Calculated properties

crystal  space group  system  method  remark  result
Ga₂AsSb  P4̄m2  -  WC  -  density of states N(E) averaged over approximately EF ± 0.2 eV 0.402 states/eV per atom
TiNi₂In  Fm3̄m  -0.75% isotropic strain within the (001) plane  PBEsol  -  density of states N(E) averaged over approximately EF ± 0.2 eV 0.861 states/eV per atom; mean carrier speed at the Fermi energy 2.800 10⁵ m/s; strain energy Es 0.633 meV per atom; average in-plane stress (tensile positive) -1.016 GPa
MoTe₂  -  free-standing 2D crystal, ΔL/L0 = +1.5% along the in-plane direction orthogonal to a shortest lattice vector, other dimensions clamped  LDA  doubtful  density of states N(E) averaged over approximately EF ± 0.2 eV 0.219 states/eV per atom
NbIrCo2  P4/mmm  -  r²SCAN  -  density of states N(E) averaged over approximately EF ± 0.2 eV 0.660 states/eV per atom; mean carrier speed at the Fermi energy 3.519 10⁵ m/s